Q: What does vdW-DF-C09 give for rhombohedral BiRuLa₂O₆ in R3, rhombohedral (at 5 GPa)?
A: The electronic density of states near the Fermi level (within about 0.2 eV) is 0.350 states/eV per atom, the spin polarization around the Fermi energy is -89.74 % and the max. atomic spin moment ms is 0.723 μ_B.

Q: What does GGA-PBEsol give for tetragonal ordered Cd₀.₅Hg₀.₅S in P-4m2, tetragonal (-1.5% biaxial strain in the (001) plane)?
A: The (001) out-of-plane strain is 2.222 %.

Task: estimate the GGA-PBEsol result for tetragonal MnIrGa₂ in P4/mmm, tetragonal (-1% uniaxial strain along [100]).
Answer: cell volume per atom 13 Å³ per atom

Q: What does GGA-PBEsol give for hexagonal Gd2O3 in P-3m1 (-0.5% biaxial strain in the (0001) plane)?
A: The magnetic moment per atom is 2.8 μ_B/atom.

Task: estimate the r2SCAN meta-GGA result for monoclinic PtPd₂NiGe₄ in Pm, monoclinic (remark: doubtful: it includes the strain energy of another functional's geometry).
Answer: ΔEf -0.4 eV/atom

Task: estimate the GGA-PBE result for tetragonal CeAgCuGe₂ in I-4m2, tetragonal (+0.5% biaxial strain in the (001) plane).
Answer: cell volume per atom 19 Å³ per atom

Q: What does r2SCAN meta-GGA give for ThZn2 in P6/mmm?
A: The ΔEf is -0.3 eV/atom.

Task: estimate the GGA-PBEsol result for MgCdSnGeO6 in R3.
Answer: hole effective mass (harmonic mean over directions) 1.894 m_e

Experiment gives CdS (P63mc) a bulk modulus of 59 GPa.
Task: estimate the PBE+D3(BJ) result for cubic CdS in F-43m, cubic.
Answer: bulk modulus K 58 GPa

Task: estimate the PET-OMAD-S+D3(BJ) (machine-learned potential) result for trigonal ordered In₀.₇₅Ga₀.₂₅Se in P3m1, trigonal.
Answer: isotropic shear modulus μ (Hill approximation) 16.15 GPa, Hill-averaged Young's modulus 42.14 GPa, elastic stiffness coefficient c11 72.56 GPa, elastic stiffness coefficient c12 28.20 GPa, elastic stiffness coefficient c13 17.30 GPa and elastic stiffness coefficient c33 57.17 GPa

Q: What does DFT-LDA give for TiO₂-II in Pbcn, orthorhombic (-0.5% uniaxial strain along [001])?
A: The longest O–neighbour distance in the first coordination sphere is 2.058 Å and the mean transverse strain ε_trans is 0.165 %.

Q: What does PET-OMat-S (machine-learned potential) give for tetragonal Ti₃Ru₅RhAl₃ in P4mm, tetragonal (+3% uniaxial strain along [100])?
A: The E(ε) − E(0) is 9.975 meV per atom and the σ (uniaxial, tension positive) is 7.308 GPa.

Task: estimate the GGA-PBEsol result for ZnIn2Te4 in I-4.
Answer: cell volume per atom 33 Å³ per atom

Q: What does DFT-LDA give for Fe2Ge in P63/mmc?
A: The electronic density of states near the Fermi level (within about 0.2 eV) is 0.950 states/eV per atom, the spin polarization around the Fermi energy is -40.12 % and the max. atomic spin moment ms is 2.478 μ_B.

Task: estimate the GGA-PBEsol result for Li4CaMgSi2 in R3m (-2% biaxial strain in the (0001) plane).
Answer: (0001) out-of-plane strain 3.144 %

Q: What does PET-OMat-S (machine-learned potential) give for orthorhombic AuGa₈Sb in C222, orthorhombic?
A: The bulk modulus K is 51 GPa.